Simulation summary

[PBEsol] Sc3Hf2ZrRu6 in Immm: DOS within ~0.4 eV of E_F = 0.530 states/eV per atom, VRH shear modulus G = 87.82 GPa, VRH-averaged elastic modulus E = 227.8 GPa, maximum zone-centre phonon frequency ω_max of the modelled cell = 286.4 cm-1, ΔE_mix vs. Fm-3m ScZrRu2 and Fm-3m ScHfRu2 = -0.154 meV/atom, Voigt-Reuss-Hill Poisson ratio ν_VRH = 0.297
[PBEsol] ordered ScTe1.75Se0.25 in Cm, no. 8: DOS within ~0.4 eV of E_F = 0.359 states/eV per atom, VRH shear modulus G = 34.34 GPa, VRH-averaged elastic modulus E = 86.48 GPa, maximum zone-centre phonon frequency ω_max of the modelled cell = 246.3 cm-1, ΔE_mix vs. Immm ScTe2 and Immm ScSe2 = 7.431 meV/atom, Voigt-Reuss-Hill Poisson ratio ν_VRH = 0.259